Computed values

monoclinic Ni3Ag2PtCu9 (Cm) was studied in DFT-PBEsol, where its cell length a equals 4.534 angstrom, its b lattice parameter equals 7.858 angstrom, its c-axis lattice parameter equals 10.43 angstrom, its mass per unit volume equals 10.47 g/cm3, its average nearest-neighbor distance ⟨d_NN⟩ equals 2.503 angstrom and its interaxial angle β in the conventional cell equals 98.29 degrees. triclinic ordered Mg0.5Zn0.5S (P1) (Cm atomic arrangement) was studied in HSEsol, where its calculated band-gap energy equals 3.69 eV. Within DFT-PBEsol, MgHg3Se2Te2 (Cmmm) is found to have an electronic DOS in a window of about ±0.2 eV centered on the Fermi energy of 0.414 states/eV per atom. Within DFT-HSE06, tetragonal Ti2Pt2InSb (I-42d) (+2.4% (001) biaxial strain, out-of-plane dimension fixed) is found to have a calculated band-gap energy of 1.18 eV. trigonal SnPtS3Te (P3m1) (+0.8% strain applied along the [11-20] axis) was studied in DFT-HSE06, where its electronic DOS in a window of about ±0.2 eV centered on the Fermi energy equals 0.152 states/eV per atom. Within DFT-PBEsol, CsNa2P (R3m) is found to have an enthalpy of formation of -0.26 eV per atom. rhombohedral Sc6TeO12 (R-3) (at p = 4 GPa) was studied in DFT-r2SCAN, where its median of the optical transition energies equals 8.757 eV. hexagonal TiFeIr6 (P-6m2) was studied in rev-vdW-DF2 (remark: not the ground state), where its net magnetization equals 0.26 μB per atom.